First-principles data

With hybrid DFT (HSE06), we obtain for Ca2PdO4 (Pbam) a calculated min. direct gap of 2.78 eV and a calculated band-gap energy (incl. SOC) of 2.44 eV.

With hybrid DFT (HSE06), we obtain for triclinic C12H6Cl2N4O5 (P-1) a calculated min. direct gap of 3.07 eV and a calculated band-gap energy (incl. SOC) of 3.04 eV.

With hybrid DFT (HSE06), we obtain for monoclinic F7Rb3Y (Cm) a calculated min. direct gap of 3.14 eV.

Calculations on CsLaO2 (R-3m) with DFT (r2SCAN) yield a calculated min. direct gap of 3.04 eV.